amorphous oxide with a metal composition of In:Ga:Zn = 2:2:1, Ga atom (bonded to 4 O; 2.67 Å from the defect) at interstitial H (charge -1; as a hydroxyl; nearest metals In at 2.6 Å, Ga at 2.7 Å, In at 2.8 Å, Ga at 2.8 Å and In at 2.8 Å); HSE06 on r2SCAN geometries (remark: such values missed their lab check; a learned potential made the glass; metals trap two of the electrons, and in HSE06 such forms are almost never as stable as charge +1; includes a lasting rearrangement of the glass); gallium-71 quadrupolar coupling C_Q 15.7 MHz
non-crystalline Ga-Zn oxide of metal composition Ga:Zn = 5:1, Ga atom (bonded to 5 O; 3.66 Å from the defect) at an O vacancy (charge 0; the missing O was bonded to 3 Ga; nearest metals Ga at 1.5 Å, Ga at 1.6 Å, Ga at 2.1 Å, Ga at 3.6 Å and Ga at 3.7 Å); r2SCAN meta-GGA (remark: such values missed their lab check; a learned potential made the glass); gallium-71 quadrupolar coupling C_Q 12.9 MHz; η (EFG) 0.80
amorphous Ga2O3, Ga atom (bonded to 4 O; 3.70 Å from the defect) at an O vacancy holding one H (charge +1; as H on metal; the missing O was bonded to 3 Ga; nearest metals Ga at 1.9 Å, Ga at 2.0 Å, Ga at 2.4 Å, Ga at 2.8 Å and Ga at 3.6 Å); HSE06 on r2SCAN geometries (remark: such values missed their lab check; a learned potential made the glass); gallium-71 quadrupolar coupling C_Q -16.9 MHz
amorphous Ga-Zn oxide (Ga:Zn = 1:1), Ga atom (with a share of the trapped electrons; neighbours O at 1.86, 1.90 and 1.98 Å; nearest metal Zn at 2.44 Å; 3.14 Å from the defect) at an O vacancy holding one H (charge -1; as H on metal; the missing O was bonded to 2 Ga and 1 Zn; nearest metals Zn at 1.7 Å, Ga at 1.9 Å, Zn at 2.5 Å, Zn at 3.0 Å and Ga at 3.1 Å); r2SCAN meta-GGA (remark: such values missed their lab check; a learned potential made the glass; metals trap two of the electrons; includes a lasting rearrangement of the glass); gallium-71 quadrupolar coupling C_Q -27.0 MHz; η (EFG) 0.66
amorphous In-Ga oxide (In:Ga = 1:5), Ga atom (bonded to 4 O at 1.80 to 1.88 Å) (the higher in coupling of 2 such), defect-free, quenched sample 7; r2SCAN with semicore states (remark: such values missed their lab check; a learned potential made the glass); gallium-71 quadrupolar coupling C_Q -20.4 MHz
non-crystalline In-Ga oxide of metal composition In:Ga = 1:2, Ga atom (bonded to 4 O; 3.09 Å from the defect) at an O vacancy holding one H (charge -1; as H on metal; the missing O was bonded to 3 Ga; nearest metals Ga at 1.9 Å, Ga at 2.1 Å, Ga at 2.4 Å, Ga at 2.7 Å and Ga at 3.4 Å); HSE06 on r2SCAN geometries (remark: such values missed their lab check; a learned potential made the glass; it may ionize in a larger cell; metals trap two of the electrons, and in HSE06 such forms are almost never as stable as charge +1); gallium-71 quadrupolar coupling C_Q 22.0 MHz
non-crystalline In-Ga oxide of metal composition In:Ga = 2:1, Ga atom (bonded to 6 O; 3.55 Å from the defect) at an O vacancy (charge +2; the missing O was bonded to 2 In and 1 Ga; nearest metals In at 2.2 Å, In at 2.2 Å, Ga at 2.9 Å, In at 3.1 Å and Ga at 3.2 Å); r2SCAN meta-GGA (remark: such values missed their lab check; a learned potential made the glass); gallium-71 quadrupolar coupling C_Q 18.4 MHz; η (EFG) 0.49
amorphous oxide with a metal composition of In:Ga:Zn = 1:4:1, Ga atom (bonded to 4 O at 1.79 to 1.95 Å), defect-free, quenched sample 7; LAK on r2SCAN geometries (remark: such values missed their lab check; a learned potential made the glass); gallium-71 quadrupolar coupling C_Q 25.4 MHz
non-crystalline In-Ga oxide of metal composition In:Ga = 1:1, Ga atom (with a share of the trapped electrons; neighbours O at 1.89, 1.92 and 1.94 Å; nearest metal In at 2.60 Å; 1.66 Å from the defect) at an O vacancy with one H 2.1 Å away (charge -1; as H on metal; the missing O was bonded to 3 Ga; the metals nearest to the vacant site are Ga at 1.7 Å, In at 1.7 Å, Ga at 2.7 Å, Ga at 3.3 Å and Ga at 3.4 Å); HSE06 on r2SCAN geometries (remark: such values missed their lab check; a learned potential made the glass; metals trap two of the electrons, and in HSE06 such forms are almost never as stable as charge +1; includes a lasting rearrangement of the glass); gallium-71 quadrupolar coupling C_Q -26.2 MHz; η (EFG) 0.47
non-crystalline Ga-Zn oxide of metal composition Ga:Zn = 2:1, Ga atom (bonded to 4 O; 3.07 Å from the defect) (the higher in coupling of 2 such) at an O vacancy (charge +2; the missing O was bonded to 2 Ga and 1 Zn; nearest metals Ga at 1.8 Å, Zn at 2.3 Å, Ga at 2.4 Å, Ga at 3.1 Å and Ga at 3.1 Å); HSE06 on r2SCAN geometries (remark: such values missed their lab check; a learned potential made the glass; the sign means little, as η is near 1); gallium-71 quadrupolar coupling C_Q -8.7 MHz
amorphous oxide with a metal composition of In:Ga:Zn = 2:1:3, Ga atom (neighbours O at 1.82, 1.86 and 1.90 Å; H at 1.55 Å; nearest metal Zn at 3.04 Å; 1.55 Å from the defect) at an O vacancy with one H 2.2 Å away (charge -1; as H on metal; the missing O was bonded to 1 Ga and 2 Zn; the metals nearest to the vacant site are In at 1.6 Å, In at 1.8 Å, Ga at 2.5 Å, Zn at 2.6 Å and Zn at 3.2 Å); LAK on r2SCAN geometries (remark: such values missed their lab check; a learned potential made the glass; the structure isn't a minimum in HSE06; metals trap two of the electrons, and in HSE06 such forms are almost never as stable as charge +1; includes a lasting rearrangement of the glass); gallium-71 quadrupolar coupling C_Q -17.0 MHz; η (EFG) 0.59
non-crystalline Ga-Zn oxide of metal composition Ga:Zn = 1:5, Ga atom (bonded to 4 O; 3.60 Å from the defect) at an O vacancy with one H 2.3 Å away (charge -1; as H on metal; the missing O was bonded to 2 Ga and 1 Zn; the metals nearest to the vacant site are Ga at 1.6 Å, Ga at 1.8 Å, Zn at 2.5 Å, Zn at 2.9 Å and Zn at 3.3 Å); LAK on r2SCAN geometries (remark: such values missed their lab check; a learned potential made the glass; metals trap two of the electrons, and in HSE06 such forms are almost never as stable as charge +1); gallium-71 quadrupolar coupling C_Q -15.3 MHz